First-principles data

Task: estimate the r2SCAN result for Ba4Zn in I4/m.
Answer: ΔHf -0.1 eV/atom

Q: What does r2SCAN give for Nb3Co in Pm-3n?
A: The vL (polycrystal) is 6.087 km/s, the polycrystalline transverse sound velocity is 3.203 km/s and the Debye temperature from elastic constants is 421.9 K.

Q: What does PBEsol give for HfTiRuPtSb2 in Cc (ε_[010] = +1.6%, uniaxial)?
A: The lowest ω_opt(Γ) (< 0 if imaginary) is 91.69 cm^-1.

Q: What does PET-OMat-S (machine-learned potential) give for LaRhSi in P4/nmm?
A: The arithmetic mean of the Voigt and Reuss shear moduli is 41.75 GPa, the aggregate Young's modulus Y (VRH) is 102.5 GPa, the elastic stiffness constant C11 is 158.8 GPa, the elastic stiffness constant C12 is 50.02 GPa, the elastic stiffness constant C13 is 30.25 GPa and the elastic stiffness constant C33 is 73.83 GPa.

Q: What does HSE06 give for TiMnRhGe in F-43m ((001) biaxial strain, ε∥ = +1.6%, ε⊥ = 0)?
A: The calculated band gap is 0.9 eV.

Q: What does LDA give for SrAg2PbCl6 in R-3 (ε_[1-100] = +1.5%, uniaxial)?
A: The energy relative to the unstrained structure is 0.196 meV atom⁻¹ and the uniaxial stress (+ tensile, − compressive) is 0.164 GPa.

Task: estimate the AM05 result for Ag5H4F in R-3m (remark: doubtful: it includes the strain energy of another functional's geometry).
Answer: ΔHf 0.0 eV/atom

Task: estimate the PET-MAD-S 1.6 (machine-learned potential) result for NbMoRhAl in P4mm.
Answer: ΔHf -0.4 eV/atom

Task: estimate the PBEsol result for Ba2PtGa in R3m.
Answer: calculated band gap 0.0 eV

Task: estimate the MACE-MPA-0 (machine-learned potential) result for Mg3Zn4O7 in R3m.
Answer: elastic stiffness constant C44 38.18 GPa, Hill-averaged Poisson ratio 0.338, vL (polycrystal) 6.540 km/s, polycrystalline transverse sound velocity 3.236 km/s and Debye temperature from elastic constants 468.1 K

Q: What does PET-OMAD-S (machine-learned potential) give for Li4BaP2 in R-3m?
A: The ΔHf is -0.8 eV/atom.

Q: What does LDA+U give for Sc2ZnSiO6 in R3?
A: The calculated band gap is 4.6 eV.

Task: estimate the PET-OMAD-S (machine-learned potential) result for Au2ZnAsS4 in I-42m.
Answer: volume 21 Å^3/atom

Task: estimate the vdW-DF2 result for NaBaScWO6 in F-43m (remark: doubtful).
Answer: directionally averaged hole effective mass (harmonic mean) 1.706 m_0

Task: estimate the HSE06+D3(BJ) result for WTiS2Se2 in P3m1.
Answer: density of states N(E) averaged over approximately EF ± 0.2 eV 0.145 states/eV per atom

Q: What does PBEsol give for Na3AgBr3I in Cm?
A: The volume is 35 Å^3/atom.

Q: What does r2SCAN give for YRhTe in F-43m?
A: The ΔHf is -1.3 eV/atom.

Task: estimate the PBEsol result for CaHgO2 in P63/mmc.
Answer: elastic stiffness constant C13 56.52 GPa, elastic stiffness constant C33 257.1 GPa, elastic stiffness constant C44 4.36 GPa and Hill-averaged Poisson ratio 0.388

Task: estimate the r2SCAN result for In3Ga3As4P2 in P3m1.
Answer: lowest ω_opt(Γ) (< 0 if imaginary) 33.49 cm^-1, average κL at room temperature 15.95 W m⁻¹ K⁻¹, 300 K lattice thermal conductivity (LTC) transverse to the c axis 18.55 W m⁻¹ K⁻¹ and mean κ_lat of the monoisotopic crystal at room temperature 16.08 W m⁻¹ K⁻¹

Task: estimate the r2SCAN result for Ga4AlSb2As3 in R3m (remark: without LO-TO splitting).
Answer: highest Γ-point phonon frequency 368 cm^-1

Q: What does PBEsol give for YPt2Pd in P4/mmm?
A: The lowest ω_opt(Γ) (< 0 if imaginary) is 118.3 cm^-1, the e-ph resistivity at room temperature (I ∥ ab) is 12.87 μΩ·cm, the phonon-limited electrical resistivity ρc at room temperature is 14.79 μΩ·cm, the EPC constant λ is 0.240 and the electronic mean free path at room temperature is 11.87 nm.

Q: What does r2SCAN give for ZrTi2CuO in I4/mcm (fixed ZrTi2PdO cell)?
A: The density of states N(E) averaged over approximately EF ± 0.2 eV is 0.878 states/eV per atom.

Q: What does LDA give for Ba2Zn2AsSbF2 in P4mm (ε_[100] = -0.5%, uniaxial)?
A: The volume is 21 Å^3/atom.

Task: estimate the PET-MAD-S 1.6+D3(BJ) (machine-learned potential) result for AsSCl in P3m1.
Answer: lowest ω_opt(Γ) (< 0 if imaginary) 87.11 cm^-1

Task: estimate the PBEsol result for Hg3Se2Te in Imm2.
Answer: volume 31 Å^3/atom

Q: What does LDA+U give for Gd3ZrO in P-4m2 (ε_[001] = -3%, uniaxial)?
A: The total magnetic moment per atom is 0.0 μB/atom.

Task: estimate the LDA result for NbCoSi in P4/nmm.
Answer: calculated band gap 0.0 eV

Task: estimate the PET-OMat-S+D3(BJ) (machine-learned potential) result for K2TiH6 in P-62m (remark: without LO-TO splitting).
Answer: highest Γ-point phonon frequency 1482 cm^-1

Q: What does HSE06+D3(BJ) give for H2AlBr5 in P1?
A: The ΔHf is -0.9 eV/atom.

Task: estimate the HSE06 result for Ba2Bi2O2Te3 in C2/m.
Answer: volume 31 Å^3/atom

Q: What does PBEsol give for Al2Co3RhNi2 in Fmmm?
A: The incompressibility is 198 GPa.

Task: estimate the PET-MAD-S 1.6 (machine-learned potential) result for KBe4As3 in P4/mmm.
Answer: lowest ω_opt(Γ) (< 0 if imaginary) 84.75 cm^-1, average κL at room temperature 5.042 W m⁻¹ K⁻¹, 300 K lattice thermal conductivity (LTC) transverse to the c axis 6.986 W m⁻¹ K⁻¹, c-axis lattice thermal conductivity at room temperature 1.153 W m⁻¹ K⁻¹ and mean κ_lat of the monoisotopic crystal at room temperature 5.051 W m⁻¹ K⁻¹